r2SCAN predicts that Pd2Au8InSn (P-1) has an average bond length from Sn to its 12 closest atoms of 2.937 Å.